KLaO6Ti2 (space group Amm2, #38), uniaxial [001] strain of +1% by MACE-MPA-0+D3(BJ) (machine-learned potential) (remark: doubtful) → E_strained − E_unstrained 0.922 meV per atom, uniaxial stress (tension positive) 2.232 GPa
8H-SiC (space group P63mc), started as P63mc (form 1) by DFT-PBE → theoretical E_g 1.76 eV [measured: band gap = 2.86 eV (8H, indirect, exciton gap)]
AlAsBN (space group P-6m2, #187), +1% biaxial (0001) strain at constant perpendicular cell length by PBE+D3(BJ) → orientationally averaged effective hole mass (harmonic average) 1.035 m₀, E_strained − E_unstrained 4.933 meV per atom, ⟨σ_∥⟩ (tension positive) 5.151 GPa
Nb2S2SeTe (space group P3m1, #156) by DFT (LDA) → DOS within ~0.2 eV of E_F 1.005 states/eV per atom